Within r2SCAN, PtNi₂Fe (I-4m2) is found to have an interband contribution to ε_2 at 0.5 eV of 68, an interband contribution to ε_2 at 0.75 eV of 34, an interband contribution to ε_2 at 1 eV of 25, an interband contribution to ε_2 at 1.25 eV of 32, an interband contribution to ε_2 at 1.5 eV of 38 and an interband contribution to ε_2 at 2 eV of 34.

CoTa₅ (Cmmm) was studied in r2SCAN, where its interband contribution to ε_2 at 3 eV equals 15 and its interband contribution to ε_2 at 5 eV equals 13.

InCa₂SbAs (P2₁/m) was studied in r²SCAN+rVV10, where its interband contribution to ε_2 at 0.5 eV equals 19, its interband contribution to ε_2 at 0.75 eV equals 17, its interband contribution to ε_2 at 1 eV equals 17, its interband contribution to ε_2 at 1.25 eV equals 13, its interband contribution to ε_2 at 1.5 eV equals 10 and its interband contribution to ε_2 at 2 eV equals 7.0.

Within r2SCAN, RhV₃Zr₂ (R-3m) is found to have an interband contribution to ε_2 at 0.5 eV of 86, an interband contribution to ε_2 at 0.75 eV of 72, an interband contribution to ε_2 at 1 eV of 49, an interband contribution to ε_2 at 1.25 eV of 52, an interband contribution to ε_2 at 1.5 eV of 54 and an interband contribution to ε_2 at 2 eV of 28.

Within r2SCAN, BaZnSi (Pmmm) is found to have an interband contribution to ε_2 at 0.5 eV of 30, an interband contribution to ε_2 at 0.75 eV of 24, an interband contribution to ε_2 at 1 eV of 17, an interband contribution to ε_2 at 1.25 eV of 15, an interband contribution to ε_2 at 1.5 eV of 15 and an interband contribution to ε_2 at 2 eV of 8.9.

Within r2SCAN, La3Zn2Ga3 (Cmcm) is found to have an interband contribution to ε_2 at 3 eV of 13 and an interband contribution to ε_2 at 5 eV of 7.7.

Within r²SCAN+rVV10, Bi₂PtSr (Cmcm) is found to have an interband contribution to ε_2 at 3 eV of 9.7 and an interband contribution to ε_2 at 5 eV of 8.1.

In₂Au₃Ca (P6/mmm) was studied in r2SCAN, where its interband contribution to ε_2 at 3 eV equals 8.4 and its interband contribution to ε_2 at 5 eV equals 4.3.